Calculated properties

According to ωB97X-D3(BJ), the transition state of the gas-phase protolysis Rh(C2H4)2Cp + CH3CH2OH → Rh(CH3CH2O)(C2H4)2 + CpH (singlet path) has a bond-breaking Rh···C distance of 2.39 Å, a Mayer bond index of the breaking Rh···C bond of 0.64, a bond-breaking H···O distance of 1.44 Å, a Mayer bond index of the breaking H···O bond of 0.22, an incipient Rh–O bond distance of 2.03 Å and a Mayer bond order between the bond-forming Rh and O atoms of 0.46.